Q: What does r2SCAN ΔSCF give for an O atom (neighbours Ga at 1.84 Å (which has 4 O), In at 2.05 Å (4 O), In at 2.20 Å (6 O)) in amorphous InGaZnO4 generated with a cooling rate of 270 K/ps (defect-free, quenched sample 2) (remark: not checked against measurements; a learned potential made the glass)?
A: The core-level O 1s binding-energy shift (relative to its element's mean in the defect-free film) is 0.26 eV.

Task: estimate the PBEsol ΔSCF on HSE06 geometries result for an O atom (bonded to 2 Si at 1.61 to 1.68 Å with an angle of 131°; 3.1 Å from the defect's centre; 1.4 Å into the amorphous SiO2 from the interface) at a Si dangling bond (backed by three Si, a centre of the Pb family) (charge -1; 0.7 Å into the Si from the interface) in a stack of SiO2 on Si(001) under 1.5% biaxial tension (remark: atoms' shifts narrowly missed their lab check; one small model of the interface).
Answer: core-level O 1s binding-energy shift (relative to the same atom without the defect) -0.62 eV, initial-state part of the O 1s shift (relative to the same atom without the defect) -0.57 eV and final-state (screening) part of the O 1s shift (relative to the same atom without the defect) -0.05 eV